Simulation summary

Q: What does B3LYP-D4/C-PCM with 12 explicit outer waters give for aqueous [Ag(OH)(H2O)] (linear, singlet)?
A: The d_avg(Ag–OH) is 2.090 Å, the average Ag–O distance to the coordinated water molecules is 2.151 Å, the average hydrogen-bond number ⟨N_HB⟩ (donor: solute, acceptor: outer waters) is 2.5 and the avg. no. of H-bonds accepted from outer H₂O is 2.